DFT results

amorphous In-Ga-Zn oxide (In:Ga:Zn = 1:3:6), Ga atom (bonded to 4 O; 3.77 Å from the defect) at an O vacancy holding one H (charge -1; as H on metal; the missing O was bonded to 1 Ga and 2 Zn; nearest metals Ga at 1.5 Å, Zn at 1.7 Å, Zn at 1.8 Å, Zn at 2.7 Å and Ga at 3.3 Å) by LAK on r2SCAN geometries (remark: such values missed their lab check; a learned potential made the glass; metals trap two of the electrons, and in HSE06 such forms are almost never as stable as charge +1) => C_Q (e²qQ/h) of ⁷¹Ga -18.3 MHz
methylated amorphous SiO2 (a model of SiOCH), with 2.8 Si-CH3 and 1.4 OH per nm², carrying the product of O-H* + Ru(EtCp)2 → O-Ru(EtCp)* + EtCpH, H2 adsorbed, 1.45 nm² cell, gas at 10 Pa by transition-state theory on HSE06-D3(BJ)//r2SCAN+rVV10 (remark: not checked against measurements; one patch of a glass that a learned potential made; the precursor's own reaction is doubtful; the slab may have a lower form) => log10 of the fractional coverage of physisorbed or chemisorbed intact molecules in equilibrium with the gas at 250 °C, not counting reactions -5.9